Simulation summary

Within r²SCAN, Hf2ZrRhAu2Al3 in #38 is found to have a Hf 5d electron count per atom (filled states) of 3.0, an occupied Hf 5d band centre relative to EF of -2.38 eV, a Zr 4d electron count per atom (filled states) of 3.0, an occupied Zr 4d band centre relative to EF of -2.13 eV, a Rh 4d electron count per atom (filled states) of 8.4 and an occupied Rh 4d band centre relative to EF of -3.12 eV.

NbNi2B4 in #71 was studied in r²SCAN, where its Nb 4d electron count per atom (filled states) equals 4.1, its occupied Nb 4d band centre relative to EF equals -4.60 eV, its Ni 3d electron count per atom (filled states) equals 8.7, its occupied Ni 3d band centre relative to EF equals -2.81 eV, its B 2p electron count per atom (filled states) equals 2.6 and its occupied B 2p band centre relative to EF equals -5.68 eV.

Y2ScRuGa3Ge2 in #38 was studied in r²SCAN, where its Ge 4p electron count per atom (filled states) equals 3.1 and its occupied Ge 4p band centre relative to EF equals -2.86 eV.

K3V2MoO8 in #164 was studied in r2SCAN+U, where its K 3p electron count per atom (filled states) equals 6.0, its occupied K 3p band center relative to the valence band maximum equals -12.86 eV, its V 3d electron count per atom (filled states) equals 3.0, its occupied V 3d band center relative to the valence band maximum equals -4.44 eV, its Mo 4d electron count per atom (filled states) equals 4.0 and its occupied Mo 4d band center relative to the valence band maximum equals -3.01 eV.

Within r²SCAN, Ca2Rh3PdSb4 in #115 is found to have a Rh 4d electron count per atom (filled states) of 8.6, an occupied Rh 4d band centre relative to EF of -2.64 eV, a Pd 4d electron count per atom (filled states) of 9.4, an occupied Pd 4d band centre relative to EF of -3.47 eV, a Sb 5s electron count per atom (filled states) of 1.6 and an occupied Sb 5s band centre relative to EF of -10.14 eV.

Y2CoRhB2N2 in #115 was studied in r²SCAN, where its B 2p electron count per atom (filled states) equals 2.2, its occupied B 2p band centre relative to EF equals -4.48 eV, its N 2p electron count per atom (filled states) equals 4.1 and its occupied N 2p band centre relative to EF equals -4.52 eV.

Within r²SCAN, Zr4InGeN2 in P-6m2 is found to have a Ge 4s electron count per atom (filled states) of 1.4, an occupied Ge 4s band centre relative to EF of -8.93 eV, a Ge 4p electron count per atom (filled states) of 2.8, an occupied Ge 4p band centre relative to EF of -3.07 eV, a N 2p electron count per atom (filled states) of 4.0 and an occupied N 2p band centre relative to EF of -5.52 eV.

Cs3OsF7 in P4/mbm was studied in r²SCAN, where its Cs 5p electron count per atom (filled states) equals 5.9, its occupied Cs 5p band center relative to the valence band maximum equals -7.96 eV, its Os 5d electron count per atom (filled states) equals 5.4, its occupied Os 5d band center relative to the valence band maximum equals -4.05 eV, its F 2p electron count per atom (filled states) equals 5.6 and its occupied F 2p band center relative to the valence band maximum equals -5.22 eV.

Ag2CoF5 in #55 was studied in r2SCAN+U+rVV10, where its Ag 4d electron count per atom (filled states) equals 9.7, its occupied Ag 4d band centre relative to EF equals -1.52 eV, its Co 3d electron count per atom (filled states) equals 7.0, its occupied Co 3d band centre relative to EF equals -3.18 eV, its F 2p electron count per atom (filled states) equals 5.7 and its occupied F 2p band centre relative to EF equals -4.01 eV.

Within r2SCAN+rVV10, Pb2(HF2)F3 in #63 is found to have a Pb 6s electron count per atom (filled states) of 1.9, an occupied Pb 6s band center relative to the valence band maximum of -4.62 eV, a Pb 6p electron count per atom (filled states) of 0.7, an occupied Pb 6p band center relative to the valence band maximum of -3.32 eV, a H 1s electron count per atom (filled states) of 0.3 and an occupied H 1s band center relative to the valence band maximum of -6.97 eV.

MgRuCuGa in #216 was studied in r²SCAN, where its Ru 4d electron count per atom (filled states) equals 7.9, its occupied Ru 4d band centre relative to EF equals -2.07 eV, its Cu 3d electron count per atom (filled states) equals 9.7, its occupied Cu 3d band centre relative to EF equals -3.67 eV, its Ga 4s electron count per atom (filled states) equals 1.2 and its occupied Ga 4s band centre relative to EF equals -7.55 eV.

Within r²SCAN, LaY2MgO in P4/mmm is found to have a La 5d electron count per atom (filled states) of 2.5, an occupied La 5d band centre relative to EF of -1.25 eV, a La 4f electron count per atom (filled states) of 0.1, an occupied La 4f band centre relative to EF of -2.11 eV, an Y 4d electron count per atom (filled states) of 2.0 and an occupied Y 4d band centre relative to EF of -1.34 eV.

ScZrMnCo3 in #160 was studied in r²SCAN, where its Sc 3d electron count per atom (filled states) equals 1.9, its occupied Sc 3d band centre relative to EF equals -2.10 eV, its Zr 4d electron count per atom (filled states) equals 3.2, its occupied Zr 4d band centre relative to EF equals -2.36 eV, its Mn 3d electron count per atom (filled states) equals 5.8 and its occupied Mn 3d band centre relative to EF equals -2.33 eV.

Ca2Ni3PtSn4 in #115 was studied in r²SCAN, where its Ni 3d electron count per atom (filled states) equals 9.0, its occupied Ni 3d band centre relative to EF equals -1.74 eV, its Pt 5d electron count per atom (filled states) equals 9.1, its occupied Pt 5d band centre relative to EF equals -3.58 eV, its Sn 5s electron count per atom (filled states) equals 1.5 and its occupied Sn 5s band centre relative to EF equals -7.77 eV.

C17H10N4O5 in #15 was studied in r2SCAN+rVV10, where its N 2p electron count per atom (filled states) equals 3.2 and its occupied N 2p band center relative to the valence band maximum equals -4.90 eV.

Within r²SCAN, UNpMnFe in #216 is found to have a U 6d electron count per atom (filled states) of 3.1, an occupied U 6d band centre relative to EF of -2.75 eV, a U 5f electron count per atom (filled states) of 3.0, an occupied U 5f band centre relative to EF of -1.34 eV, a Np 6d electron count per atom (filled states) of 3.0 and an occupied Np 6d band centre relative to EF of -2.71 eV.

Ag12Au3Ga in #123 was studied in r²SCAN, where its Ag 4d electron count per atom (filled states) equals 9.9, its occupied Ag 4d band centre relative to EF equals -4.81 eV, its Au 5d electron count per atom (filled states) equals 9.8, its occupied Au 5d band centre relative to EF equals -4.31 eV, its Ga 4s electron count per atom (filled states) equals 1.5 and its occupied Ga 4s band centre relative to EF equals -6.33 eV.

Within r2SCAN+U, CaLa2VO6 in P21/c is found to have a La 5d electron count per atom (filled states) of 1.2, an occupied La 5d band center relative to the valence band maximum of -3.73 eV, a La 4f electron count per atom (filled states) of 0.2, an occupied La 4f band center relative to the valence band maximum of -2.83 eV, a V 3d electron count per atom (filled states) of 2.9 and an occupied V 3d band center relative to the valence band maximum of -3.55 eV.

Within r²SCAN, CuFeSe4 in #10 is found to have a Cu 3d electron count per atom (filled states) of 9.6, an occupied Cu 3d band centre relative to EF of -2.65 eV, a Fe 3d electron count per atom (filled states) of 6.5, an occupied Fe 3d band centre relative to EF of -3.09 eV, a Se 4p electron count per atom (filled states) of 4.4 and an occupied Se 4p band centre relative to EF of -3.94 eV.

Ce2IrIn8 in #123 was studied in r²SCAN, where its In 5s electron count per atom (filled states) equals 1.1, its occupied In 5s band centre relative to EF equals -5.49 eV, its In 5p electron count per atom (filled states) equals 1.9 and its occupied In 5p band centre relative to EF equals -2.94 eV.

ordered SrCu2Ge0.5Si1.5 in #115 was studied in r²SCAN, where its Si 3p electron count per atom (filled states) equals 3.4 and its occupied Si 3p band centre relative to EF equals -2.77 eV.

Within r²SCAN, Ti2Co3In in #123 is found to have a Ti 3d electron count per atom (filled states) of 2.9, an occupied Ti 3d band centre relative to EF of -2.33 eV, a Co 3d electron count per atom (filled states) of 7.8, an occupied Co 3d band centre relative to EF of -2.37 eV, an In 5s electron count per atom (filled states) of 1.1 and an occupied In 5s band centre relative to EF of -6.59 eV.

TiRh2Zn in #123 was studied in r²SCAN, where its Ti 3d electron count per atom (filled states) equals 2.7, its occupied Ti 3d band centre relative to EF equals -3.06 eV, its Rh 4d electron count per atom (filled states) equals 8.5, its occupied Rh 4d band centre relative to EF equals -3.12 eV, its Zn 3d electron count per atom (filled states) equals 10 and its occupied Zn 3d band centre relative to EF equals -7.39 eV.

Within r²SCAN, Sr2Pt3CuSi4 in #115 is found to have a Pt 5d electron count per atom (filled states) of 9.0, an occupied Pt 5d band centre relative to EF of -4.19 eV, a Cu 3d electron count per atom (filled states) of 9.7, an occupied Cu 3d band centre relative to EF of -3.40 eV, a Si 3p electron count per atom (filled states) of 3.1 and an occupied Si 3p band centre relative to EF of -3.53 eV.